compound & case & theory & remark & result \\
\hline
a-InGaZnO (In:Ga:Zn = 5:1:3) & O atom (bonded to 3 In; 3.79 Å from the defect) at interstitial H (charge -1; as a hydroxyl; nearest metals Zn at 2.5 Å, Zn at 2.6 Å, Zn at 2.6 Å, In at 2.9 Å and In at 2.9 Å) & LAK on r²SCAN geometries & such values missed their lab check; a learned potential made the glass; metals trap two of the electrons, and in HSE06 such forms are almost never as stable as charge +1; includes a lasting rearrangement of the glass & ¹⁷O QCC (C_Q) 5.62 MHz \\
amorphous InGaZnO4 of low density (5.24 g/cm³) & O atom (bonded to 1 In and 2 Zn at 1.92 to 2.04 Å), defect-free, quenched sample 4 & r²SCAN & such values missed their lab check; a learned potential made the glass; the sign means little, as η is near 1 & ¹⁷O QCC (C_Q) 3.53 MHz; η (EFG) 0.98 \\
a-InGaZnO (In:Ga:Zn = 1:1:4) & O atom (bonded to 2 Ga and 1 Zn at 1.85 to 1.94 Å), quenched structure 3, no defects & r²SCAN with semicore states & such values missed their lab check; a learned potential made the glass & ¹⁷O QCC (C_Q) 5.50 MHz \\
amorphous In-Ga-Zn oxide (In:Ga:Zn = 1:2:1) & O atom (bonded to 1 In, 1 Ga and 1 Zn; 2.92 Å from the defect) at an O vacancy holding one H (charge -1; as H on metal; the missing O was bonded to 1 Ga and 3 Zn; nearest metals Zn at 1.7 Å, Zn at 1.8 Å, Zn at 2.3 Å, Ga at 2.8 Å and In at 3.5 Å) & LAK on r²SCAN geometries & such values missed their lab check; a learned potential made the glass; metals trap two of the electrons, and in HSE06 such forms are almost never as stable as charge +1 & ¹⁷O QCC (C_Q) 4.98 MHz \\